Computed values

1. the reaction C2H5* → CH3* + CH2* on Rh(100): harmonic transition-state theory on rev-vdW-DF2 (remark: this method missed its lab check on barriers) log10 of the forward rate constant in s⁻¹ (200 °C) 2.9, log10 of the forward rate constant in s⁻¹ (300 °C) 4.7, log10 of the forward rate constant in s⁻¹ (400 °C) 6.0, log10 of the backward rate constant in s⁻¹ (300 °C, per site at unit coverages) 3.2
2. the reaction CH3NCCH2* → CH3N* + CH2C* on Al-terminated Ni2Al3(10-11): harmonic transition-state theory on rev-vdW-DF2 (remark: this method missed its lab check on barriers; the barrier may be far too high, as the path may not begin at the reactant's lowest pose) log10 of the forward rate constant in s⁻¹ (200 °C) -3.1, log10 of the forward rate constant in s⁻¹ (300 °C) -0.3, log10 of the forward rate constant in s⁻¹ (400 °C) 1.8, log10 of the backward rate constant in s⁻¹ (300 °C, per site at unit coverages) -5.8, log10 of the reaction probability per collision from the gas (300 °C) 0.0
3. the reaction iPr-amd* → CH3CH(CH3)NC(CH2)NCH(CH3)CH3* + H* on Co/Si-terminated CoSi2(110), iPr-amd: N,N'-diisopropylacetamidinate: harmonic transition-state theory on rev-vdW-DF2 (remark: this method missed its lab check on barriers) log10 of the forward rate constant in s⁻¹ (200 °C) 3.8, log10 of the forward rate constant in s⁻¹ (300 °C) 5.3, log10 of the forward rate constant in s⁻¹ (400 °C) 6.4, log10 of the backward rate constant in s⁻¹ (300 °C, per site at unit coverages) 7.9
4. CH₃CHCH₂(a) → CH₂CHCH₂(a) + H(a) on the Al-terminated (100) face of NiAl: harmonic transition-state theory on r2SCAN+rVV10//rev-vdW-DF2 (remark: the same calculation in rev-vdW-DF2 missed its lab check on barriers) log10 of the forward rate constant in s⁻¹ (200 °C) 4.0, log10 of the forward rate constant in s⁻¹ (300 °C) 5.5, log10 of the forward rate constant in s⁻¹ (400 °C) 6.6, log10 of the backward rate constant in s⁻¹ (300 °C, per site at unit coverages) 1.8, log10 of the reaction probability per collision from the gas (300 °C) 0.0
5. reaction AlH* → Al* + H* on Al-terminated D023-ZrAl3(110): harmonic transition-state theory on optB88-vdW//rev-vdW-DF2 (remark: the same calculation in rev-vdW-DF2 missed its lab check on barriers) log10 of the forward rate constant in s⁻¹ (200 °C) 9.3, log10 of the forward rate constant in s⁻¹ (300 °C) 10.0, log10 of the forward rate constant in s⁻¹ (400 °C) 10.4, log10 of the backward rate constant in s⁻¹ (300 °C, per site at unit coverages) 8.5
6. reaction NiCp(NO)* → Ni(cyclo[CCHCHCHCH])(NO)* + H* on Ni/Si-terminated NiSi(111) precovered with 2.6 H per nm², surface cell area 1.16 nm²: harmonic transition-state theory on rev-vdW-DF2 (remark: this method missed its lab check on clean surfaces' barriers; the layer rearranges into a higher form than its reference, and a lower one may exist; may be too fast, as any rise to the separated fragments isn't counted) log10 of the forward rate constant in s⁻¹ (200 °C) -1.6, log10 of the forward rate constant in s⁻¹ (300 °C) 1.0, log10 of the forward rate constant in s⁻¹ (400 °C) 2.8, log10 of the reaction probability per collision from the gas (300 °C, if the layer doesn't block it) 0.0
7. surface reaction CHCHCHCHC* → CHCCHCHC* + H* over η2-CuAl(001) (Al/Cu termination, b < c < a setting): harmonic transition-state theory on rev-vdW-DF2 (remark: this method missed its lab check on barriers) log10 of the forward rate constant in s⁻¹ (200 °C) 0.6, log10 of the forward rate constant in s⁻¹ (300 °C) 2.8, log10 of the forward rate constant in s⁻¹ (400 °C) 4.4, log10 of the backward rate constant in s⁻¹ (300 °C, per site at unit coverages) 4.8
8. the reaction N2H4* → NH2NH* + H* on Ru(10-15) precovered with 1.2 dmpd per nm², 1.69 nm² cell, dmpd: 2,4-dimethylpentadienyl: harmonic transition-state theory on RPBE//rev-vdW-DF2 log10 of the forward rate constant in s⁻¹ (200 °C) 7.8, log10 of the forward rate constant in s⁻¹ (300 °C) 8.8, log10 of the forward rate constant in s⁻¹ (400 °C) 9.5, log10 of the backward rate constant in s⁻¹ (300 °C, per site at unit coverages) 3.6
9. N₂O* → NO* + N* on Mo(110) precovered with 2.9 (CH₃)₃CN/nm², surface cell area 1.75 nm²: harmonic transition-state theory on rev-vdW-DF2 (remark: this method missed its lab check on clean surfaces' barriers; an adsorbed state may be short-lived; it may split as it lands) log10 of the forward rate constant in s⁻¹ (200 °C) 12.9, log10 of the forward rate constant in s⁻¹ (300 °C) 12.9, log10 of the forward rate constant in s⁻¹ (400 °C) 12.9
10. dissociation of adsorbed CH₄ into adsorbed CH₃ and adsorbed H on the Si-terminated (110) surface of Mo₃Si precovered with 7.4 CH₃ per nm², surface cell area 1.35 nm²: harmonic transition-state theory on r2SCAN+rVV10//rev-vdW-DF2 (remark: the same calculation in rev-vdW-DF2 missed its lab check on clean surfaces' barriers; the layer has a lower arrangement that the search missed; the barrier may be too high, as the path starts above the reactants' lowest state; the layer rearranges into a higher form than its reference, and a lower one may exist) log10 of the forward rate constant in s⁻¹ (200 °C) -2.3, log10 of the forward rate constant in s⁻¹ (300 °C) -0.3, log10 of the forward rate constant in s⁻¹ (400 °C) 1.2, log10 of the reaction probability per collision from the gas (300 °C, if the layer doesn't block it) -11.8
11. the reaction CHCHCHCHCCH* → CHCCHCHCHC* + H* on Cu(111): harmonic transition-state theory on rev-vdW-DF2 (remark: this method missed its lab check on barriers) log10 of the forward rate constant in s⁻¹ (200 °C) 7.8, log10 of the forward rate constant in s⁻¹ (300 °C) 8.7, log10 of the forward rate constant in s⁻¹ (400 °C) 9.4, log10 of the backward rate constant in s⁻¹ (300 °C, per site at unit coverages) 8.1
12. the reaction SiHN(CH3)2* → SiN(CH3)2* + H* on Si/Ti-terminated Ti5Si3(0001): harmonic transition-state theory on optB88-vdW//rev-vdW-DF2 (remark: the same calculation in rev-vdW-DF2 missed its lab check on barriers; the program warned about an electronic state; the barrier may be too low, as DFT didn't follow the whole path) log10 of the forward rate constant in s⁻¹ (200 °C) 5.9, log10 of the forward rate constant in s⁻¹ (300 °C) 7.3, log10 of the forward rate constant in s⁻¹ (400 °C) 8.2, log10 of the backward rate constant in s⁻¹ (300 °C, per site at unit coverages) 1.5